Simulation summary

## wurtzite CdSe (space group P63mc), at 2 GPa
HSE06 hybrid DFT results
calculated smallest direct gap: 1.398 eV
experimental value: CdSe (α, P63mc) at ambient pressure: band gap 1.74 eV (298 K)

## NaNCO (space group R3m), at 2.5 GPa
HSE06@PBE results
calculated smallest direct gap: 6.237 eV